Fe2MoO6 (Cc, monoclinic); r2SCAN+U; volume 13 Å³ per atom
TiMn2SiC2 (P63/mmc), double counting: fixed, bands: r2scan, kelvin: 600; r2SCAN+DMFT at 600 K with a fixed double counting; magnetic ions' share of the states at the poorer edge of the gap by DMFT, taken as 0 if there is no gap or a wide band sets it 0.00 %
Fr2RbSb (F-43m, cubic); r2SCAN+rVV10; energy of formation -0.5 eV per atom
Au2IrO3 (Pm, monoclinic); r2SCAN (remark: the magnetic order is undecided); largest atomic moment 0.32 μB; size of the spin polarisation at Fermi level 0.00 %; lead of parallel spins over the best other order 0.0 meV per magnetic atom
Ni3V2O6 (P-1, triclinic); r2SCAN+U; density 5.68 g/cm³; energy above competing phases 68 meV/atom
H4Si5C2O8 (I-4, tetragonal); r2SCAN+rVV10; energy of formation -2.0 eV per atom
SrZr2NbN5 (P63/mmc, hexagonal); r2SCAN; density 5.90 g/cm³; energy above competing phases 121 meV/atom; cohesive energy 6.25 eV/atom; states at Fermi level 0.15 per eV per atom
(10-14) NiAl2SiO6 surface (R3, rhombohedral); r2SCAN (remark: may be polar); surface energy 1.8 J/m²
Ba2SrSeO6 (Fm-3m, cubic); r2SCAN; density 6.07 g/cm³; energy above competing phases -46 meV/atom; cohesive energy 4.86 eV/atom
MoP2 (Pnnm, orthorhombic); r2SCAN+rVV10; largest atomic moment 1.11 μB; magnetisation 0.00 T; lead of parallel spins over the best other order -118.3 meV per magnetic atom
Mg2SnGeP4 (I-4, tetragonal), carriers: electrons; HSE06 with spin-orbit coupling where it matters, at 300 K; density-of-states mass of the electrons in HSE06 0.63 mₑ
(0001) Ti2MoFe6 surface (R-3m, rhombohedral); r2SCAN; work function 3.4 eV
NiPd (P-6m2, hexagonal); r2SCAN; energy of formation 0.1 eV per atom
AgSbTeSe (P3m1, trigonal); AFQMC on cohesion (with the RPA's size correction); cohesive energy by AFQMC 2.80 eV per atom; share of the cohesive energy that comes from correlation 75 %
AcMnN2 (P1); r2SCAN; energy of formation -1.0 eV per atom
(100) NaTlBr4 surface (P212121, orthorhombic); r2SCAN+rVV10; surface energy 0.1 J/m²
cubic pyrochlore Bi2Ti2O7; HSE06; computed band gap 3.9 eV [experiment: band gap = 2.8 eV (pyrochlore, approximate)]
(011) AgHg6InSi4O4F24 surface (P1, triclinic); r2SCAN; surface energy 0.4 J/m²
Cu3VO4 (I-42m, tetragonal); r2SCAN; volume 12 Å³ per atom
Co2GaTaS6 (P63/mmc, hexagonal); r2SCAN+rVV10 (remark: the magnetic order is undecided); net moment 0.0 μB per atom
Cu3ScO6 (Cmmm, orthorhombic); r2SCAN+U; lead of the best altermagnetic order over the best other -11.6 meV per magnetic atom
CuNi2O4 (C2/c, monoclinic); HSE06; computed least direct gap 1.80 eV; density 5.76 g/cm³; energy above competing phases 116 meV/atom
TeO2 (C2/c, monoclinic); r2SCAN+rVV10; density 5.77 g/cm³; cohesive energy 3.84 eV/atom [experiment: TeO2 (P41212): cohesive energy = 3.57 eV per atom (heats of formation); TeO2 (phase not stated): density = 5.91 g/cm³ (one of two forms listed, form not named)]
CaMg5Bi3 (P63/mmc, hexagonal); r2SCAN; density 5.49 g/cm³; energy above competing phases 279 meV/atom; cohesive energy 2.15 eV/atom; states at Fermi level 0.43 per eV per atom
(101) Be2Nb2O7 surface (P-1, triclinic); PBEsol; surface energy 0.8 J/m²
Mn2TiO6 (P42/mnm); r2SCAN; net moment 0.0 μB per atom
monoclinic TiO (C2/m, monoclinic); r2SCAN+U; density 4.77 g/cm³; states at Fermi level 0.225 per eV per atom [experiment: density = 4.93 g/cm³ (α, monoclinic, theoretical density)]
Ru7Si9 (R3, rhombohedral); a learned potential, on a structure that the potential relaxed and DFT didn't; volume by a learned potential, on a structure that it relaxed and DFT didn't 12.88 Å³ per atom; formation energy by a learned potential, on a structure that it relaxed and DFT didn't -0.527 eV per atom; energy above rivals by a learned potential, on a structure that it relaxed and DFT didn't 110 meV per atom
(01-18) SrNi4O8 surface (R-3m, rhombohedral); r2SCAN; surface energy 0.9 J/m²
SnGe2Sb (P-3m1, trigonal); r2SCAN+rVV10; density 6.23 g/cm³; energy above competing phases 36 meV/atom; cohesive energy 3.57 eV/atom; states at Fermi level 0.21 per eV per atom
Y2RuO6 (C2/c, monoclinic); r2SCAN; energy of formation -2.6 eV per atom
CrTa17N9 (Cm, monoclinic); r2SCAN; net moment 0.0 μB per atom